Calculated properties

compound & space group & system & theory & remark & ΔH_f [eV/atom] \\
\hline
ZrNb9 & P4/mmm & - & SevenNet-l3i5 (machine-learned potential) & - & 0.03 \\
Fe2ZnGa & I4/mmm & - & PET-OMat-S (machine-learned potential) & - & -0.05 \\
SnGeO3 & P21/m & - & optB88-vdW & doubtful: it includes the strain energy of another functional's geometry & -1.41 \\
cubic LiTaRuSi & F-43m & - & RPA@r2SCAN & doubtful: it includes the strain energy of another functional's geometry & -0.49 \\
triclinic Fe10CoPd & P-1 & - & PBEsol & - & 0.04 \\
Ag2CoAl3 & P4/mmm & - & r2SCAN & - & -0.20 \\
tetragonal Ti5Co & P4/mmm & - & r2SCAN & doubtful: it includes the strain energy of another functional's geometry & -0.09 \\
cubic Ti7GaN2 & Fm-3m & - & rMS-RPBEl & - & -0.83 \\
orthorhombic Sr2ZnPAs & Cmc21 & - & PBEsol+D3 & doubtful: it includes the strain energy of another functional's geometry & -0.97 \\
GeSbF5 & P1 & - & LDA & doubtful: it includes the strain energy of another functional's geometry & -2.35 \\
tetragonal Cd2SiO4 & I4/mmm & - & PBEsol & - & -1.68 \\
tetragonal PtPdGeSi & P4mm & - & LDA & - & -0.51 \\
tetragonal Sc5Ag4Sn & P4/mmm & - & PET-OMat-S (machine-learned potential) & - & -0.34 \\
rhombohedral Sb4SeS2 & R-3m & - & rVV10 & - & -0.22 \\
trigonal Au3Ag4Cu2Sn3 & P3m1 & - & r2SCAN & - & 0.15 \\
tetragonal Mg3NbIr4 & I4/mmm & - & LDA & doubtful: it includes the strain energy of another functional's geometry & -0.48 \\
Li2NbO3 & Immm & - & BLYP & doubtful: it includes the strain energy of another functional's geometry & -2.51 \\
hexagonal MnFe & P-6m2 & P-6m2 configuration, 64% heteroatomic pairs & r2SCAN & - & 0.15 \\
cubic TaCu3 & Fm-3m & - & rSCAN & doubtful: it includes the strain energy of another functional's geometry & 0.12 \\
orthorhombic HfPt6Al & Amm2 & - & HSE06 & - & -1.06 \\
orthorhombic Sc2Te2Se & Immm & - & r2SCAN & - & -1.58 \\
monoclinic Li5Fe2Cr5O12 & C2 & - & PBE+U & - & -2.20 \\
Hf2CTe & P63/mmc & - & OFR2 & - & -0.98 \\
KOsOBr4 & C2/m & - & LDA & doubtful: it includes the strain energy of another functional's geometry & -1.19 \\
hexagonal CoIrSi & P63/mmc & - & optB88-vdW & doubtful: it includes the strain energy of another functional's geometry & -0.32 \\
cubic VMnFeSn & F-43m & - & RPA@PBEsol & doubtful: it includes the strain energy of another functional's geometry & -0.08 \\
monoclinic Sr2V2O7 & C2/m & - & HSE06 & - & -2.91 \\
tetragonal MgZrCd & P4/nmm & - & HSE06 & - & -0.11 \\
monoclinic ordered FeAl1.5Ga0.5 & C2 & - & r2SCAN & - & -0.14 \\
hexagonal Y3Co2Zn4 & P-6 & - & r2SCAN & - & -0.22 \\
C5H5BrIN & P21/m & - & rVV10 & - & -0.16 \\
orthorhombic TaW5Re & Fmm2 & - & LDA & doubtful: it includes the strain energy of another functional's geometry & 0.02 \\